Simulation summary

[r2SCAN] fcc Cu Σ3(112)[1-10] symmetrical tilt grain boundary with Ag solute, substituting for Cu on the boundary plane, one solute atom per 0.63 nm² (remark: this method missed its lab check): E_seg relative to a substitutional site in bulk Cu (negative if bound) = -0.12 eV